HSE06 ΔSCF on r2SCAN+rVV10 geometries run on hydroxylated monoclinic HfO₂(001) surface (7.6 bridging OH/nm²), surface Hf atom (bonded to 6 O, and to C of the adsorbate; 1.1 Å below the adsorbate-free surface's top heavy atom) beside intact adsorbed CO, θ = 0.95 nm⁻² (remark: its lab check passed, but had no case like this; less sure for a transition metal in a compound) finished: Hf 4f7/2 BE shift from the substrate signal = 0.05 eV